Calculated properties

| compound | symmetry | case | method | result |
|---|---|---|---|---|
| trigonal Sr₃Te₂S | P-3m1 | free holes | HSE06 + SOC | highest power factor over relaxation time (300 K) 2.8 ×10¹⁰ W/(m K² s); highest power factor over relaxation time (600 K) 7.2 ×10¹⁰ W/(m K² s); highest power factor over relaxation time (900 K) 13 ×10¹⁰ W/(m K² s) |
| CuAlCl4 | P-42c | electrons | r2SCAN + SOC | highest power factor over relaxation time (300 K) 2.7 ×10¹⁰ W/(m K² s); highest power factor over relaxation time (600 K) 7.3 ×10¹⁰ W/(m K² s); highest power factor over relaxation time (900 K) 13 ×10¹⁰ W/(m K² s) |
| tetragonal Ba₃Sc₂O₅Se | P4/mmm | n-type conduction | r2SCAN + SOC | highest power factor over relaxation time (with a coefficient of at least 100 microvolt per K, 300 K) 3.8 ×10¹⁰ W/(m K² s) |
| tetragonal AgAlSiS₄ | I-4 | free holes | HSE06 + SOC | highest power factor over relaxation time (300 K) 26 ×10¹⁰ W/(m K² s); highest power factor over relaxation time (600 K) 40 ×10¹⁰ W/(m K² s); highest power factor over relaxation time (900 K) 42 ×10¹⁰ W/(m K² s) |